Computed values

ordered Zn₄Al₀.₅Ga₀.₅ (C2/m, #12) by PBEsol → bulk modulus 83 GPa
AlRbF₂Cl₂ (P4/mmm, #123) by r2SCAN → bulk modulus 59 GPa